Simulation summary

r²SCAN ΔSCF run on monoclinic HfO2, copper–lanthanum complex (Cu_i–La_Hf), charge 0, atom: Cu with 5 O at 1.96 to 2.49 Å and 3 Hf at 2.50 to 2.79 Å, part of the defect (remark: such values missed their lab check, which had only other elements) finished: Cu 2p binding energy minus that of copper substituting for hafnium in charge state -3 = 2.84 eV, initial-state Cu 2p binding-energy shift with respect to the Cu_Hf defect with charge -3 = 3.11 eV, final-state component of the Cu 2p CLS (vs. Cu_Hf with q = -3) = -0.27 eV